First-principles data

DFT-PBEsol gives Sc2FeC2 (C2/m) a net spin moment of 0.1 μB per atom.